When Ti2NiIr in Fmmm is calculated with DFT (r2SCAN), the plasma frequency is 3.61 eV, the root-mean-square Fermi velocity is 2.73 ×10⁵ m/s, the ρλ is 11.2 ×10⁻¹⁶ Ω m², the plasma frequency along the direction where it is lowest is 3.57 eV, the maximum Drude plasma frequency is 3.65 eV and the ρλ product along the best axis is 11.1 ×10⁻¹⁶ Ω m².
We ran DFT (r2SCAN) on Ca2Pd6InB in C2/m and found that its plasma frequency is 3.97 eV, its root-mean-square Fermi velocity is 5.86 ×10⁵ m/s, its ρλ is 19.0 ×10⁻¹⁶ Ω m², its plasma frequency along the direction where it is lowest is 3.51 eV, its maximum Drude plasma frequency is 4.73 eV and its ρλ product along the best axis is 14.0 ×10⁻¹⁶ Ω m².
We ran DFT (r2SCAN) on orthorhombic VRh5Ir6 in Immm and found that its plasma frequency is 5.08 eV, its root-mean-square Fermi velocity is 3.74 ×10⁵ m/s, its ρλ is 7.88 ×10⁻¹⁶ Ω m², its plasma frequency along the direction where it is lowest is 4.57 eV, its maximum Drude plasma frequency is 5.41 eV and its ρλ product along the best axis is 6.97 ×10⁻¹⁶ Ω m².
We ran r²SCAN+U on orthorhombic Ca2MnGaO5 in Pnma and found that its plasma frequency is 1.09 eV, its root-mean-square Fermi velocity is 3.00 ×10⁵ m/s, its ρλ is 135 ×10⁻¹⁶ Ω m², its plasma frequency along the direction where it is lowest is 1.02 eV, its maximum Drude plasma frequency is 1.16 eV and its ρλ product along the best axis is 112 ×10⁻¹⁶ Ω m².
When tetragonal CrNi2Pt in P4/mmm is calculated with DFT (r2SCAN), the plasma frequency is 4.93 eV, the root-mean-square Fermi velocity is 3.76 ×10⁵ m/s, the ρλ is 8.59 ×10⁻¹⁶ Ω m², the plasma frequency along the direction where it is lowest is 4.85 eV, the maximum Drude plasma frequency is 5.08 eV and the ρλ product along the best axis is 7.77 ×10⁻¹⁶ Ω m².
When monoclinic Mn2TiSe6 in C2/m is calculated with r²SCAN+rVV10, the plasma frequency is 0.62 eV, the root-mean-square Fermi velocity is 1.98 ×10⁵ m/s, the ρλ is 298 ×10⁻¹⁶ Ω m², the plasma frequency along the direction where it is lowest is 0.26 eV, the maximum Drude plasma frequency is 0.77 eV and the ρλ product along the best axis is 209 ×10⁻¹⁶ Ω m².
When MgAu6Ge in P4/mmm is calculated with DFT (r2SCAN), the plasma frequency is 5.67 eV, the root-mean-square Fermi velocity is 7.99 ×10⁵ m/s, the ρλ is 12.9 ×10⁻¹⁶ Ω m², the plasma frequency along the direction where it is lowest is 5.57 eV, the maximum Drude plasma frequency is 5.71 eV and the ρλ product along the best axis is 12.8 ×10⁻¹⁶ Ω m².
We ran DFT (r2SCAN) on cubic CaRhCu4 in F-43m and found that its plasma frequency is 3.48 eV, its root-mean-square Fermi velocity is 4.03 ×10⁵ m/s and its ρλ is 16.6 ×10⁻¹⁶ Ω m².
When monoclinic BaFeGe2 in C2/m is calculated with DFT (r2SCAN), the plasma frequency is 2.09 eV, the root-mean-square Fermi velocity is 3.03 ×10⁵ m/s, the ρλ is 36.5 ×10⁻¹⁶ Ω m², the plasma frequency along the direction where it is lowest is 1.62 eV, the maximum Drude plasma frequency is 2.70 eV and the ρλ product along the best axis is 21.0 ×10⁻¹⁶ Ω m².
When cubic Ba2TbReO6 in Fm-3m is calculated with DFT (r2SCAN), the plasma frequency is 1.67 eV, the root-mean-square Fermi velocity is 2.00 ×10⁵ m/s and the ρλ is 36.3 ×10⁻¹⁶ Ω m².
When tetragonal Ru2InSn in P4/mmm is calculated with DFT (r2SCAN), the plasma frequency is 5.68 eV, the root-mean-square Fermi velocity is 8.25 ×10⁵ m/s, the ρλ is 12.7 ×10⁻¹⁶ Ω m², the plasma frequency along the direction where it is lowest is 5.41 eV, the maximum Drude plasma frequency is 5.81 eV and the ρλ product along the best axis is 12.2 ×10⁻¹⁶ Ω m².
When tetragonal SrCa2Cu2 in P4/mbm is calculated with DFT (r2SCAN), the plasma frequency is 2.87 eV, the root-mean-square Fermi velocity is 3.04 ×10⁵ m/s, the ρλ is 21.3 ×10⁻¹⁶ Ω m², the plasma frequency along the direction where it is lowest is 2.67 eV, the maximum Drude plasma frequency is 3.23 eV and the ρλ product along the best axis is 18.9 ×10⁻¹⁶ Ω m².
We ran r²SCAN+rVV10 on monoclinic Ca3PdSb3 in C2/m and found that its plasma frequency is 2.39 eV, its root-mean-square Fermi velocity is 3.86 ×10⁵ m/s, its ρλ is 36.7 ×10⁻¹⁶ Ω m², its plasma frequency along the direction where it is lowest is 1.66 eV, its maximum Drude plasma frequency is 2.89 eV and its ρλ product along the best axis is 27.7 ×10⁻¹⁶ Ω m².
When Zr4ZnGeC2 in P-6m2 is calculated with DFT (r2SCAN), the plasma frequency is 3.43 eV, the root-mean-square Fermi velocity is 3.87 ×10⁵ m/s, the ρλ is 19.3 ×10⁻¹⁶ Ω m², the plasma frequency along the direction where it is lowest is 1.21 eV, the maximum Drude plasma frequency is 4.11 eV and the ρλ product along the best axis is 13.9 ×10⁻¹⁶ Ω m².
When orthorhombic Fe5Pt6Ge in Immm is calculated with DFT (r2SCAN), the plasma frequency is 4.69 eV, the root-mean-square Fermi velocity is 4.52 ×10⁵ m/s, the ρλ is 13.6 ×10⁻¹⁶ Ω m², the plasma frequency along the direction where it is lowest is 4.25 eV, the maximum Drude plasma frequency is 5.43 eV and the ρλ product along the best axis is 11.5 ×10⁻¹⁶ Ω m².
We ran r²SCAN+rVV10 on monoclinic Sr2LaAl2Sb4 in C2/m and found that its plasma frequency is 2.47 eV, its root-mean-square Fermi velocity is 4.30 ×10⁵ m/s, its ρλ is 41.2 ×10⁻¹⁶ Ω m², its plasma frequency along the direction where it is lowest is 1.17 eV, its maximum Drude plasma frequency is 3.70 eV and its ρλ product along the best axis is 22.3 ×10⁻¹⁶ Ω m².